## Si2CN4 (Aea2, no. 41), substitutional Ir on the C site
r²SCAN results
Q_Bader(Ir), q = +2: 1.39 e
Q_Bader(Ir), q = +1: 1.28 e
Q_Bader(Ir), q = 0: 1.23 e
Q_Bader(Ir), q = -1: 0.47 e
Q_Bader(Ir), q = -2: 0.90 e
Q_Bader(Ir), q = -4: 0.84 e